Crystal, Space group, System, Functional, Result, experiment
SnCSi₆, "R3m, rhombohedral", "(11-20) slab, 11.2 Å thick", DFT-PBEsol, mean density of states in a window of roughly ±0.2 eV centred on EF 0.259 states/eV per atom, -
PdAu, -, "(001) film, about 12 Å thick ({111} on the underlying cubic axes), with Ni for the outermost Pd", WC, mean density of states in a window of roughly ±0.2 eV centred on EF 1.120 states/eV per atom; spin polarization ratio near the Fermi energy -62.55 %; largest local magnetic moment (spin contribution) 0.683 Bohr magnetons, -
Rh, -, -, DFT (LDA), mean density of states in a window of roughly ±0.2 eV centred on EF 1.349 states/eV per atom; mean carrier speed at the Fermi energy 5.925 10⁵ m/s, -
TiW₄, "R-3m, rhombohedral", "(0001) slab, 9.2 Å thick", DFT-PBEsol, mean density of states in a window of roughly ±0.2 eV centred on EF 0.809 states/eV per atom, -
MnBi, "P6₃/mmc, hexagonal", -, WC, mean density of states in a window of roughly ±0.2 eV centred on EF 0.475 states/eV per atom; mean carrier speed at the Fermi energy 5.583 10⁵ m/s; spin polarization ratio near the Fermi energy 1.35 %; largest local magnetic moment (spin contribution) 3.535 Bohr magnetons, "ordered moment = 3.8 μB (NiAs type, powder, for Mn, 293 K, magnetic form factor extrapolated to zero scattering vector, neutron diffraction)"
TaMoAs₂I₂, "Cm, monoclinic", "free-standing 2D crystal, 2-layer", PBE+D3(BJ), mean density of states in a window of roughly ±0.2 eV centred on EF 0.415 states/eV per atom, -
Li, -, "(110)-oriented film, ~7 Å thick, outermost Li replaced by Ca", DFT-r2SCAN, mean density of states in a window of roughly ±0.2 eV centred on EF 1.392 states/eV per atom, -
TiRuNiGa, "P4mm, tetragonal", "(110) slab, 8.7 Å thick", PW91, mean density of states in a window of roughly ±0.2 eV centred on EF 0.500 states/eV per atom, -